DFT results

Ca2RhAs2 (calcium rhodium arsenide) (space group C2/m)
functional: DFT-r2SCAN
⟨q_Bader⟩(Ca): 1.38 e
⟨q_Bader⟩(Rh): -0.56 e
⟨q_Bader⟩(As): -1.10 e

Cs3TlIn2I6 (space group C2/m)
functional: r2SCAN+rVV10
⟨q_Bader⟩(Cs): 0.80 e
⟨q_Bader⟩(Tl): 0.61 e
⟨q_Bader⟩(In): 0.64 e
⟨q_Bader⟩(I): -0.72 e

Bi1 Rb1 Si1 Te4 (space group P2_1/m)
functional: r2SCAN+rVV10
⟨q_Bader⟩(Rb): 0.81 e
⟨q_Bader⟩(Bi): 0.90 e
⟨q_Bader⟩(Si): 0.99 e
⟨q_Bader⟩(Te): -0.67 e

ScIr2Si (scandium iridium silicide) (space group Cmcm)
functional: DFT-r2SCAN
⟨q_Bader⟩(Sc): 1.66 e
⟨q_Bader⟩(Ir): -1.31 e
⟨q_Bader⟩(Si): 0.96 e

CsRb2UF6 (cesium rubidium uranium fluoride) (space group R3)
functional: r2SCAN+U
⟨q_Bader⟩(Cs): 0.92 e
⟨q_Bader⟩(Rb): 0.90 e
⟨q_Bader⟩(U): 2.33 e
⟨q_Bader⟩(F): -0.84 e

C3H5N5O2 (space group C2/c)
functional: r2SCAN+rVV10
⟨q_Bader⟩(C): 1.24 e
⟨q_Bader⟩(H): 0.37 e
⟨q_Bader⟩(O): -1.24 e
⟨q_Bader⟩(N): -0.62 e

Co4PdAl5 (space group P4/mmm)
functional: DFT-r2SCAN
⟨q_Bader⟩(Co): -2.04 e
⟨q_Bader⟩(Pd): -1.64 e
⟨q_Bader⟩(Al): 1.96 e

Mg6 S1 Se5 (space group C2/m)
functional: DFT-r2SCAN
⟨q_Bader⟩(Mg): 1.69 e
⟨q_Bader⟩(Se): -1.69 e
⟨q_Bader⟩(S): -1.73 e

Hf2TaBi (space group P4/mmm)
functional: DFT-r2SCAN
⟨q_Bader⟩(Hf): 0.86 e
⟨q_Bader⟩(Ta): -0.56 e
⟨q_Bader⟩(Bi): -1.15 e

Eu3Cu8Sn4 intermetallic (space group P6_3mc)
functional: DFT-r2SCAN
⟨q_Bader⟩(Eu): 1.27 e
⟨q_Bader⟩(Cu): -0.25 e
⟨q_Bader⟩(Sn): -0.46 e

TiCr6Mn2 intermetallic (space group C2/m)
functional: DFT-r2SCAN
⟨q_Bader⟩(Ti): 0.99 e
⟨q_Bader⟩(Cr): -0.03 e
⟨q_Bader⟩(Mn): -0.41 e

Ba5PdAu (space group C2/c)
functional: DFT-r2SCAN
⟨q_Bader⟩(Ba): 0.72 e
⟨q_Bader⟩(Pd): -1.79 e
⟨q_Bader⟩(Au): -1.82 e

V3Ge5 (vanadium germanide) (space group Pnna)
functional: DFT-r2SCAN
⟨q_Bader⟩(V): 0.94 e
⟨q_Bader⟩(Ge): -0.57 e

Ti2NiPdCu2Ga2 (space group P-4m2)
functional: DFT-r2SCAN
⟨q_Bader⟩(Ti): 1.41 e
⟨q_Bader⟩(Ni): -0.82 e
⟨q_Bader⟩(Pd): -1.10 e
⟨q_Bader⟩(Cu): -0.43 e
⟨q_Bader⟩(Ga): -0.01 e

Ac1 Cd1 O1 P1 (space group P4/nmm)
functional: DFT-r2SCAN
⟨q_Bader⟩(Ac): 2.17 e
⟨q_Bader⟩(Cd): 0.50 e
⟨q_Bader⟩(P): -1.22 e
⟨q_Bader⟩(O): -1.44 e

As1 C1 V2 (space group P6_3/mmc)
functional: DFT-r2SCAN
⟨q_Bader⟩(V): 1.35 e
⟨q_Bader⟩(C): -1.77 e
⟨q_Bader⟩(As): -0.94 e